DFT results

## AlF<sub>3</sub> (amorphous), reaction Al* + 3 F* + 2 HCOOH(g) → Al vacancy + AlF(HCOO)2(g) + 2 HF(g) at a top Al atom (originally bonded to 5 F), 1.39 nm² cell
r2SCAN+rVV10 results
remark: this method missed its lab check on which materials etch; one site of one small amorphous model
overall reaction energy, normalized per atom removed: 4.15 eV

## chlorinated monoclinic HfO2(-111), with 9.2 Cl per nm², reaction Hf* + 4 Cl* + iPrOH(g) → Hf vacancy + HfCl3(OiPr)(g) + HCl(g) at a top Hf atom (originally bonded to 4 O and 3 Cl), 1.31 nm² cell
HSE06-D3(BJ)//r2SCAN+rVV10 results
remark: r2SCAN+rVV10 missed its lab check on which materials etch; includes the strain of a crowded layer; may include a rearrangement of the surface
overall reaction energy, normalized per atom removed: 1.89 eV

## β-ZrF<sub>4</sub>(100) plus one ZrF<sub>4</sub> formula unit, reaction Zr* + 4 F* + 2 PMe3(g) → ZrF4(PMe3)2(g) at the added Zr atom (originally bonded to 6 F), 1.54 nm² cell
rev-vdW-DF2//r2SCAN+rVV10 results
remark: not checked against measurements
overall reaction energy, normalized per atom removed: -0.07 eV

## bulk solid phase of TiO<sub>2</sub> (space group P42/mnm), etch reaction TiO2(s) + 4 Hhfac(g) → Ti(hfac)4(g) + 2 H2O(g)
r2SCAN+rVV10 results
overall reaction energy, normalized per atom removed: -0.04 eV

## fluorinated β-Ga2O3(010), with 11.6 F per nm², reaction Ga* + 3 F* + NMe3(g) → Ga vacancy + GaF3(NMe3)(g) at a top Ga atom (originally bonded to 3 F and 2 O), 1.37 nm² cell
rev-vdW-DF2//r2SCAN+rVV10 results
remark: not checked against measurements; the surface is metastable, as it has a lower form
overall reaction energy, normalized per atom removed: 2.19 eV

## bulk-phase Co (space group P63/mmc), etch reaction Co(s) + 2 CO(g) → Co(CO)2(g)
rev-vdW-DF2//r2SCAN+rVV10 results
remark: only r2SCAN+rVV10 has a lab check's verdict
overall reaction energy, normalized per atom removed: 0.99 eV

## HfF4(100) with one added HfF4 unit, reaction Hf* + 4 F* + Zn(C2H5)2(g) → HfF3(C2H5)(g) + ZnF(C2H5)(g) at the added Hf atom (originally bonded to 6 F), 1.52 nm² cell
r2SCAN+rVV10 results
remark: this method missed its lab check on which materials etch
overall reaction energy, normalized per atom removed: 3.15 eV

## (01-12) surface of InF<sub>3</sub>, reaction In* + 3 F* + 3 CH3OH(g) → In vacancy + In(OCH3)3(g) + 3 HF(g) at a top In atom (originally bonded to 6 F), 1.17 nm² cell
HSE06-D3(BJ)//r2SCAN+rVV10 results
remark: r2SCAN+rVV10 missed its lab check on which materials etch
overall reaction energy, normalized per atom removed: 5.86 eV

## clean In<sub>2</sub>O<sub>3</sub>(111) surface of the bixbyite phase, reaction In* + 3 HCl(g) + 2 N2H4(g) → In vacancy holding 3 H + InCl3(N2H4)2(g) at a top In atom (originally bonded to 5 O), 1.78 nm² cell
rev-vdW-DF2//r2SCAN+rVV10 results
remark: not checked against measurements
overall reaction energy, normalized per atom removed: -3.48 eV

## bulk solid phase of Y<sub>2</sub>O<sub>3</sub> (space group Ia-3), etch reaction 1/2 Y2O3(s) + 3 H(Me2amd)(g) → Y(Me2amd)3(g) + 1.5 H2O(g) (Me2amd = N,N'-dimethylacetamidinate)
ωB97M-V//r2SCAN+rVV10 results
remark: only r2SCAN+rVV10 has a lab check's verdict
overall reaction energy, normalized per atom removed: 2.20 eV

## AlOF (amorphous), reaction Al* + 3 F* + H(Me2amd)(g) → Al vacancy + AlF2(Me2amd)(g) + HF(g) (Me2amd = N,N'-dimethylacetamidinate) at a top Al atom (originally bonded to 4 F and 2 O), in a rebuilt form of the surface, 1.39 nm² cell
ωB97M-V//r2SCAN+rVV10 results
remark: r2SCAN+rVV10 missed its lab check on which materials etch; one site of one small amorphous model
overall reaction energy, normalized per atom removed: 5.00 eV

## bulk solid phase of CaF<sub>2</sub> (space group Fm-3m), etch reaction CaF2(s) + CH4(g) → CaF(CH3)(g) + HF(g)
rev-vdW-DF2//r2SCAN+rVV10 results
remark: only r2SCAN+rVV10 has a lab check's verdict
overall reaction energy, normalized per atom removed: 6.82 eV

## bulk solid phase of ZrF<sub>4</sub> (space group C2/c), etch reaction ZrF4(s) + CH3OH(g) → ZrF3(OCH3)(g) + HF(g)
rev-vdW-DF2//r2SCAN+rVV10 results
remark: only r2SCAN+rVV10 has a lab check's verdict
overall reaction energy, normalized per atom removed: 2.23 eV

## bulk solid phase of LaF<sub>3</sub> (space group P-3c1), etch reaction LaF3(s) + 3 C2H6(g) → La(C2H5)3(g) + 3 HF(g)
r2SCAN+rVV10 results
overall reaction energy, normalized per atom removed: 12.91 eV

## bulk solid phase of Cu<sub>2</sub>O (space group Pn-3m), etch reaction 1/2 Cu2O(s) + CH3COOH(g) → Cu(CH3COO)(g) + 0.5 H2O(g)
HSE06-D3(BJ)//r2SCAN+rVV10 results
remark: only r2SCAN+rVV10 has a lab check's verdict
overall reaction energy, normalized per atom removed: 2.38 eV

## (10-14) surface of NiCl<sub>2</sub>, reaction Ni* + 2 Cl* + TMEDA(g) → Ni vacancy + NiCl2(TMEDA)(g) (TMEDA = tetramethylethylenediamine) at a top Ni atom (originally bonded to 5 Cl), 1.44 nm² cell
rev-vdW-DF2//r2SCAN+rVV10 results
remark: not checked against measurements
overall reaction energy, normalized per atom removed: 0.78 eV